Calculated properties

DFT-r2SCAN run on an O vacancy with 2 N in place of 2 O beside it near the interface of amorphous SiO2 on amorphous InGaZnO4 (model 2), 0.5 Å into the amorphous InGaZnO4 from interface 2 (remark: one site in one model; a metastable level in HSE06; the glass itself may hold the carrier; the defect moves or rebonds away from this site; includes a wider rearrangement of the stack; an unsure charge correction; the same calculation in HSE06 missed its lab check) finished: (+4/+3) charge transition level above the a-InGaZnO₄ VBM = 0.87 eV, (+3/+2) charge transition level above the a-InGaZnO₄ VBM = 0.69 eV, (+2/+1) charge transition level above the a-InGaZnO₄ VBM = 1.34 eV
HSE06 on r²SCAN geometries run on amorphous InGaZnO_x (In/Ga/Zn molar ratio 2/1/3), O atom (bonded to 2 In and 2 Zn at 1.91 to 2.36 Å), defect-free, quenched sample 1 (remark: such values missed their lab check; a learned potential made the glass; the sign means little, as η is near 1) finished: ¹⁷O quadrupole coupling C_Q (eQV_zz/h) = -2.10 MHz
harmonic transition-state theory on r²SCAN+rVV10//rev-vdW-DF2 run on elementary step RuH₂(PF₃)₄* + H* → RuH(PF₃)₄* + H₂* on Ru(0001) (remark: the same calculation in rev-vdW-DF2 missed its lab check on barriers; an adsorbed state has a lower form, perhaps behind a barrier; only an estimate, as no saddle converged) finished: 200 °C forward rate constant per site at unit coverages, log10(k/s⁻¹) = 13.0, 300 °C forward rate constant per site at unit coverages, log10(k/s⁻¹) = 13.1, 400 °C forward rate constant per site at unit coverages, log10(k/s⁻¹) = 13.1
DFT-PBEsol run on CaGe (space group Cmcm), r2SCAN structure, axes c < a < b finished: ballistic conductance per unit area across the (111) plane = 0.333 ×10¹⁵ S/m²
LAK on r²SCAN geometries run on amorphous InGaZnO_x (In/Ga/Zn molar ratio 4/2/3), O atom (neighbours Ga at 1.89 Å (which has 4 O), Zn at 1.97 Å (4 O), In at 2.13 Å (5 O), In at 2.21 Å (5 O); 2.91 Å from the defect) at an O vacancy (charge +2; the missing O was bonded to 1 In, 1 Ga and 2 Zn; nearest metals Zn at 2.1 Å, In at 2.5 Å, Ga at 2.6 Å, Zn at 2.7 Å and Zn at 3.5 Å) (remark: such values missed their lab check; a learned potential made the glass; includes a lasting rearrangement of the glass) finished: ¹⁷O quadrupole coupling C_Q (eQV_zz/h) = 1.27 MHz, asymmetry parameter of the nuclear quadrupole interaction = 0.71
PBE0-D3(BJ)/SMD//B3LYP-D4 run on the aqueous cleavage of the Al-N bond of [Al(OH)3-NH2]⁻ (a cluster model of AlN in an alkali) by HF2⁻, 3 further explicit waters, etchant at 1 mol/L, a path on which the metal first binds the new group (remark: this method missed its lab check; continuum solvation is poor at so high a charge; the metal has fewer neighbors than in many solids, so may react far more easily than its film; the metal may hold too few waters; ωB97M-V's barriers on metals are below measured ones) finished: Δ‡G at 25 °C (greatest increase from the reactants or any preceding local minimum) = 18.9 kJ/mol, base-10 logarithm of the per-bond Eyring rate in s⁻¹ at 25 °C and an etchant concentration of 1 mol L⁻¹ = 9.5
r²SCAN+rVV10//rev-vdW-DF2 run on reaction Al(CH3CH(CH2)CH3)(Cp)* → Al(CH3CH(CH2)CH3)* + (Cp)* on Al-terminated γ-TiAl(110) (remark: this method puts whole depositions too far uphill; the slab's lower magnetic state isn't used) finished: ΔEr (each adsorbed species calculated separately) = -0.26 eV
DFT-HSE06 run on ordered Ga₀.₁₂₅Al₀.₈₇₅N (space group Cm), Mg_{Al} center, an ordered alloy, on the 2a site with 4 N neighbours at a mean 1.90 Å (remark: not checked against measurements) finished: no-phonon line energy for electron trapping by the defect in charge state 0 = 4.62 eV, E_rel (e⁻ capture at q = 0) = 0.67 eV, ⟨ħω⟩ (e⁻ capture, initial q = 0) = 75 meV, lower bound to the Huang-Rhys S factor for electron capture at a centre in charge state 0 = 8.9, classical NMP barrier (e⁻ capture, initial charge state 0) = 5.78 eV, Eem (radiative e⁻ capture, initial charge 0) = 3.94 eV
ωB97M-V/SMD//B3LYP-D4 run on the second transition state in the aqueous cleavage of the Si-O bond of Si(OSiH3)2(OCH3)-OSiH3 (a cluster model of SiO2) by HF with H3O⁺, 3 further explicit waters, etchant at 1 mol/L, its parts already together, associative path; at this point: 2 H transfers finished: Wiberg bond order (WBO) of the silicon–oxygen bond to the leaving group = 0.44, IAO charge on the central Si atom = 1.91 e, intrinsic atomic orbital (IAO) charge of the departing oxygen = -0.89 e
CCSD(T)//ωB97X-D3(BJ) run on gas-phase dissociative ionization e⁻ + BMe2(O2CH) → BMe(O2CH) + CH3⁺ + 2 e⁻ (remark: not checked against measurements) finished: thermochemical threshold at 0 K = 13.25 eV
ωB97M-V//PBE0-D3(BJ) run on gas-phase reaction BeCl2 → BeCl + Cl (remark: not checked against measurements) finished: BDE at 298 K = 551.4 kJ/mol, Gibbs energy change on reaction at 298 K and 1 bar = 512 kJ/mol, Gibbs energy change on reaction at 500 K and 1 bar = 485 kJ/mol, Gibbs energy change on reaction at 700 K and 1 bar = 459 kJ/mol
a collision-limit estimate on PBE0-D3(BJ) with Lindemann falloff run on the gas-phase reaction CH3C(O)CHCO → CH3C(CH)O + CO (remark: not checked against measurements; a ground state's spin is unsure; the products need a change of spin) finished: log10 of the upper-bound rate coefficient in s⁻¹ (300 °C, 100 Pa N₂ buffer gas) = -12.6
DFT-r2SCAN run on BN (space group F-43m), C on N's site, charge +1, atom: C with 4 B at 1.55 to 1.85 Å, part of the defect finished: net Bader charge on C in the ground state = -1.90 e
r²SCAN+rVV10 run on wurtzite-type AlN with beryllium substituted on 8.33% and titanium on 8.33% of the cation sites, stress-free, one quasi-random Al40Be4Ti4N48 cell finished: longitudinal bulk acoustic wave velocity along the c axis, open circuit = 10.41 km s⁻¹
LDA on r²SCAN+rVV10 geometries run on freestanding ZrO₂ membrane with (112) faces and 8 cation layers, derived from the tetragonal P42/nmc polymorph, indexed on a 3.6 × 3.6 × 5.2 Å cell, with 3 NH3 taken up on each face per 37 Å² cell (remark: not checked against measurements) finished: energy of the parent bulk crystal relative to the bulk monoclinic (P21/c) phase = 54.7 meV per cation
HISS run on beta-trisilicon tetranitride, Sb_{N} center, on the N site with 3 Si neighbours at a mean 1.74 Å, net spin 0 μB at charge -2 and 1 μB at charge -3 (remark: it has rearranged away from the named sites; one charge is never the lowest (negative U); such values missed their lab check) finished: emission linewidth at 0 K for hole capture by the -3 charge state = 0.47 eV
rev-vdW-DF2//r²SCAN+rVV10 run on otherwise H-passivated 4H-SiC(0001), reaction SiH2Cl2(g) → SiH2Cl* + Cl* (dissociative adsorption) at two neighbouring top atoms (bare Si and bare Si), 0.98 nm² cell (remark: r2SCAN+rVV10 missed its lab check on barriers; a spin crossing wasn't calculated; its electronic state is in doubt) finished: forward reaction barrier from the adsorbed state = -0.09 eV, apparent activation energy (TS relative to the separated reactants) = -0.40 eV, reverse barrier height Eb,rev = 2.64 eV, effective energy barrier (largest climb from any state to any later state on the path) = 0.00 eV
DFT (LDA) run on wurtzite Al₀.₆₇Sc₀.₃₃N in which Ti replaces 2.08% of the cations and C replaces 2.08% of the anions, stress-free, one quasi-random Al31Sc16TiCN47 cell, single domain (remark: not checked against measurements) finished: stiffness coefficient C11 = 310 GPa, stiffness coefficient C12 = 161 GPa, stiffness coefficient C13 = 142 GPa, stiffness coefficient C33 = 179 GPa, stiffness coefficient C44 = 105 GPa
DFT-r2SCAN run on a-InGaZnO₄ (cooling rate 270 K/ps), In atom (with a share of the trapped electrons; neighbours O at 2.10, 2.17, 2.20 and 2.34 Å; nearest metal In at 2.80 Å; 3.9 Å from the defect) at interstitial H (charge -1; as a hydroxyl; nearest metals Zn at 2.5 Å, In at 2.7 Å, Ga at 2.9 Å, In at 3.0 Å and In at 3.0 Å) (remark: not checked against measurements; a learned potential made the glass; it may ionize in a larger cell; metals trap two of the electrons, and in HSE06 such forms are almost never as stable as charge +1; without the cell's charged background, about 0.2 eV higher per unit of positive charge; with the core hole its sign may differ) finished: initial-state indium 1s core-electron binding energy minus its mean value in the film without defects = 0.10 eV, In 1s binding energy shift in the initial-state approximation, relative to the same atom without the defect = 0.16 eV
optB88-vdW//rev-vdW-DF2 run on elementary step CF₃C(O)₂CHC(CF₃)O* + * → CHC(CF₃)O* + CF₃C(O)O* on Rh(111) (remark: the same calculation in rev-vdW-DF2 missed its lab check) finished: activation barrier relative to the adsorbed reactant = 0.33 eV
DFT-r2SCAN run on Al2O3 (space group R-3c), corundum-type structure, in hydrostatic tension finished: change in volume at 0.8% average linear strain = 2.4 %, change in volume at 2% average linear strain = 6.1 %, change in volume at 4% average linear strain = 12.5 %, change in volume at 6% average linear strain = 19.1 %, change in volume at 8% average linear strain = 26.0 %
PBEsol ΔSCF on r²SCAN+rVV10 geometries run on clean C54 TiSi₂(001) surface, F atom (bonded to C; one of 2 alike) of intact adsorbed CHF3, coverage 0.64 per nm² (remark: not checked against measurements; the thin slab distorts; the surface is metastable, as it has a lower form) finished: ΔBE(F 1s) vs. F bonded to C in CHF₃(g) (adsorbate-free surface work function Φ added) = -1.34 eV
r²SCAN+rVV10//rev-vdW-DF2 run on CH₃N(ads) → CH₃(ads) + N(ads) on HfSi(210) (Si termination, b < c < a setting) (remark: the same calculation in rev-vdW-DF2 missed its lab check) finished: activation barrier relative to the adsorbed reactant = 1.79 eV
DFT-r2SCAN run on amorphous InGaZnO_x (In/Ga/Zn molar ratio 1/3/2), O atom (bonded to 1 Ga and 3 Zn; 3.99 Å from the defect) at an O vacancy holding one H (charge +1; as H on metal; the missing O was bonded to 1 In and 2 Ga; nearest metals Ga at 1.8 Å, In at 2.1 Å, Ga at 2.8 Å, Ga at 3.2 Å and Ga at 3.2 Å) (remark: such values missed their lab check; a learned potential made the glass) finished: ¹⁷O quadrupole coupling C_Q (eQV_zz/h) = 3.02 MHz, asymmetry parameter of the nuclear quadrupole interaction = 0.33